Calculated properties

With r²SCAN+rVV10, we obtain for an unsupported (0001) slab of corundum-type α-Al2O3 (space group R-3c) containing 8 cation layers (indexed with a = 4.8 Å, b = 4.8 Å, c = 13.0 Å, coverage of 2 HF per 20 Å² on each surface) (remark: not checked against measurements; sensitive to the arrangement of H) an interlayer spacing between cation layers 7 and 8 (numbered from the surface with the higher vacuum level) of 2.049 Å.
With r²SCAN+rVV10, we obtain for a shorted MIM capacitor with a wurtzite Al0.67Sc0.33N(0001) dielectric and Pt(111) electrodes (8 cation planes thick, ordered alloy with zigzag chains of the rarer cation, fcc Pt strained to fit the film, abrupt single-domain model, with 1/3 N added for each outermost cation at its top interface, polarized toward the top interface, at the interface that the polarization points away from) (remark: not checked against measurements) a distance between the film's outermost cation plane and the first electrode plane of 2.58 Å, a buckling of the interfacial electrode plane of 0.38 Å, an areal Bader charge density of the nearer half of the electrode of 0.62 e/nm², a mean Bader charge on the outermost nitrogen atoms of the film of -1.82 e and a z(outermost N) − z(outermost cations) in the film (z pointing outward) of 0.50 Å.
With rev-vdW-DF2, we obtain for TaBr5_ads → TaBr4_ads + Br_ads on silicon-terminated TaSi2(10-12) (remark: this method missed its lab check) an activation energy (E_a) relative to the adsorbed reactant state of 0.18 eV and an E_TS relative to the gas-phase reactant of -1.98 eV.
Calculations on one Ir atom on free-standing pristine monolayer 1H-TaS2 with RPBE on rev-vdW-DF2 geometries (remark: not checked against measurements) yield an energy barrier for passing through the monolayer from its lowest-energy site of 3.25 eV.
Calculations on wurtzite AlN alloyed with Lu at 16.7% of the cation sites ((0001) film, equibiaxial strain 0%, one SQS realization (Al40Lu8N48), single polarization domain) with LDA (remark: not checked against measurements) yield a piezoelectric tensor component e33 of 2.01 C/m2, a piezoelectric tensor component e31 of -0.75 C/m2, a piezoelectric tensor component e15 of -0.35 C/m2 and a thin-film piezoelectric stress constant e31,f (clamped) of -1.68 C/m2.
Calculations on polar orthorhombic (Pca21) HfO2 with Sn on 18.8% of the cation sites (fully relaxed at zero stress, one Hf26Sn6O64 special quasirandom structure, uniform switching path that exchanges the polar and spacer layers) with r2SCAN (remark: not checked against measurements) yield a ferroelectric switching barrier of 8.4 meV per formula unit, a total energy change on polarization reversal with the dopant configuration frozen of -5.0 meV per formula unit and a c-axis spontaneous polarization, half the polarization change on switching of 40.8 μC cm⁻².
Calculations on the aqueous cleavage of the Si-Cl bond of Si(OSiH3)(OH)2-Cl (a cluster model of SiO2 with leftover Cl) by F⁻ (1 M etchant, 3 more waters treated explicitly, associative channel) with DLPNO-CCSD(T)/CBS//B3LYP-D4 plus ωB97M-V/SMD solvation (remark: this method missed its lab check) yield an effective activation Gibbs energy at 25 °C (maximum rise above the lowest preceding minimum, reactants included) of 31.1 kJ mol⁻¹ and a log10(k_Eyring/s⁻¹) per bond at 25 °C with 1 mol/L etchant of 7.3.
Calculations on a vacancy (V_Co) in α-Co with RPBE (remark: this method missed its lab check) yield a trace of the relaxation volume tensor of -3.1 Å³, a biaxial strain coefficient of the formation energy, (001) plane, tensile strain positive of 65 meV/% and a ∂E_form/∂ε for [100] uniaxial loading with free lateral relaxation, tensile strain positive of 18 meV/%.
Calculations on a complex of substitutional N on the O site and substitutional As on the Si site (N_O–As_Si) in alpha-quartz SiO2 (charge -1, spin 1/2, about C1 symmetry, nucleus: O with 1 Si at 1.60 Å and 1 As at 1.95 Å, 1.95 Å from the atom with the most spin) with HSE06 (remark: this charge is never the stable one) yield a ¹⁷O principal hyperfine coupling constant (smallest in magnitude) of -69.0 MHz, an intermediate-magnitude principal value of the ¹⁷O hyperfine tensor of -69.3 MHz, an oxygen-17 hyperfine interaction tensor eigenvalue farthest from zero of -188 MHz and a core-polarization contribution to the ¹⁷O isotropic hyperfine coupling constant of 32.0 MHz.
Calculations on gaseous TiCl4 (10 Pa in 100 Pa of N2) with r²SCAN-D4//PBE0-D3(BJ) (remark: not checked against measurements) yield an equilibrium monomer fraction at 100 °C (log10, fraction of formula units) of 0.0, an equilibrium monomer fraction at 200 °C (log10, fraction of formula units) of 0.0, an equilibrium monomer fraction at 300 °C (log10, fraction of formula units) of 0.0 and an equilibrium monomer fraction at 400 °C (log10, fraction of formula units) of 0.0.
With scalar-relativistic Hartree-Fock, we obtain for the isolated neutral P–As diatomic system (lowest-lying state found, measured from the free-atom dissociation limit) (remark: not checked against measurements) an interaction energy at a separation of 0.5 Å of 1000.0 eV, an interaction energy at a separation of 0.6 Å of 562.6 eV, an interaction energy at a separation of 0.7 Å of 322.6 eV, an interaction energy at a separation of 0.8 Å of 196.9 eV, an interaction energy at a separation of 0.9 Å of 126.8 eV and an interaction energy at a separation of 1 Å of 84.24 eV.
Calculations on the first transition structure for scission of the Ti-O bond of Ti(OH)3-OTi(OH)3, a molecular model of TiO2, by the Cl⁻ ion in water (3 further explicit waters, etchant at 1 mol/L, a path on which the metal first binds the new group; at this point: Ti-Cl forms) with B3LYP-D4/C-PCM yield a distance between the central Ti and the leaving O of 1.927 Å, an imag. freq. (abs. value) of 58 cm-1, an internuclear distance of the nascent Ti–Cl bond of 3.166 Å and an entering group–reaction centre–leaving group angle of 83 deg.
Calculations on a surface O atom (bonded to H and Ga; accepting an H bond from N; level with the surface's top heavy atom; one of 6 alike) of GaN(10-10) fully covered with Ga-OH and N-H groups (one OH per top Ga, one H per top N) with r²SCAN+rVV10 yield an oxygen–hydrogen bond length of 0.97 Å, an oxygen–gallium bond length of 1.82 Å and a r(H···A) as hydrogen-bond acceptor from N–H of 2.26 Å.
With transition-state theory on RPBE with r²SCAN+rVV10's prefactor, we obtain for a lone aluminum adatom at a B step on Al(111) whose edge has silicon in every second site (remark: the same calculation in r2SCAN+rVV10 missed its lab check on barriers; a lower route may have been missed; the added element's arrangement is assumed; only a scale, as the barrier is under 3 kT) an adatom jump rate per path on the terrace at 250 °C of 4.4e+11 s⁻¹ and an adatom jump rate per path on the terrace at 400 °C of 7.3e+11 s⁻¹.
Calculations on MoO2 adsorbed on Mo(111) with r²SCAN+rVV10//rev-vdW-DF2 (remark: the same calculation in rev-vdW-DF2 missed its lab check) yield a chemisorption or physisorption energy (negative if bound) of -7.72 eV and a reaction energy of formation from solid molybdenum, gaseous H2O and gaseous H2 of -3.27 eV.
With RPBE, we obtain for an adsorbed copper cluster of 3 atoms on clean RuAl(110) (minimum-energy configuration found, non-reacted with the surface) (remark: the same calculation in r2SCAN+rVV10 missed its lab check) a per-atom dissociation energy of the supported cluster into isolated adatoms of 0.14 eV, a binding energy of one atom to the rest of the adsorbed cluster, relative to an isolated adatom (positive if bound) of 0.19 eV, a formation energy per atom relative to the bulk metal of 0.22 eV and an energy released per atom on forming the adsorbed cluster from free gas-phase atoms (positive if exothermic) of 2.82 eV.
Calculations on one titanium atom on an unsupported GaS monolayer with one sulfur vacancy on the upper side with r²SCAN+rVV10 (remark: this method missed its lab check) yield an energy at the top of the pass-through barrier, relative to the atom far from the sheet of -2.13 eV, a formation energy of the pass-through transition state, referenced to bulk Ti of 2.74 eV and a transition-state energy for passing through the sheet, relative to an adatom on the pristine sheet of -0.92 eV.
Calculations on CoO⁻ formation by gas-phase elimination of atomic F from CoOF⁻ with ωB97M-V//ωB97X-D3(BJ) (remark: not checked against measurements; a ground state's spin is unsure) yield an E_diss at 0 K of 6.18 eV.
With HSE06-D3(BJ)//r²SCAN+rVV10, we obtain for the reaction La* + HCOOH(g) → La(HCOO)* + H* (on O) at a top La atom (originally bonded to 6 O) on clean (0001) face of hexagonal-phase La2O3 (surface unit cell of 1.20 nm²) (remark: not checked against measurements) a reaction energy for uptake of the ligand of -2.02 eV.
Calculations on an O atom (neighbours Ga at 1.83 Å (which has 4 O), Zn at 1.86 Å (4 O), In at 2.04 Å (5 O); 3.11 Å from the defect) at an O vacancy (charge 0; the missing O was bonded to 1 In and 3 Zn; nearest metals In at 1.2 Å, Zn at 2.0 Å, Zn at 2.4 Å, Zn at 2.8 Å and Zn at 3.3 Å) in amorphous In-Ga-Zn oxide (In:Ga:Zn = 3:1:1) (1 eV broadening, energy scale calibrated to ZnO's measured peak) with r²SCAN with a full core hole (remark: such values missed their lab check; a learned potential made the glass) yield a photon energy at which the O K-edge absorption cross section first reaches 0.25 Mb of 532.32 eV, a center of mass of the O K-edge XAS spectrum between 528 and 548 eV of 538.69 eV and a position of the only O K-edge absorption peak of 536.2 eV.
Calculations on a complex of a Si-site vacancy and substitutional As on the Si site (V_Si–As_Si) in 4H-SiC (space group P63mc, no. 186) (4H polytype, charge -2, spin 1/2, on the quasi-cubic site of Si and the quasi-cubic site of Si, about C1 symmetry, nucleus: C with 3 Si at 1.78 Å, 3.38 Å from the atom with the most spin) with r²SCAN on HSE06 geometries (remark: in a test radical the isotropic part was over 25% off the all-electron value) yield an isotropic HFCC for ¹³C of 28.5 MHz and a b(¹³C) (where A∥ = a + 2b) of 11.5 MHz.
Calculations on an isolated W adatom on W(211) with transition-state theory on RPBE with PBEsol's prefactor (remark: the same calculation in r2SCAN+rVV10 missed its lab check on barriers; the prefactor is assumed, and may be tenfold off) yield a per-path rate constant for adatom exchange with a surface atom at 25 °C of 2.3e-18 s⁻¹, a per-path rate constant for adatom exchange with a surface atom at 100 °C of 2.4e-12 s⁻¹, a per-path rate constant for adatom exchange with a surface atom at 250 °C of 1.8e-05 s⁻¹ and a per-path rate constant for adatom exchange with a surface atom at 400 °C of 0.11 s⁻¹.
Calculations on the reaction Si2H6(g) → SiH3* + SiH3* (dissociative adsorption; the two halves go to facing atoms of two dimer rows) at whichever two nearby dimer atoms give the lowest path (bare Si and bare Si) on clean Si(001)-2×1 (4-dimer supercell) (surface cell area 1.18 nm²) with r²SCAN+rVV10 (remark: not checked against measurements; a state with two lone dangling bonds may have a lower, spin-polarized form; its electronic state is in doubt) yield a reaction energy relative to the separated reactants of -2.28 eV.
With r2SCAN, we obtain for wurtzite AlN with P on 4.17% of the anion sites (stress-free, Al48P2N46 cell) an ε_11^S (static, ⊥ c) of 8.11 and a static dielectric constant along c at fixed strain of 9.90.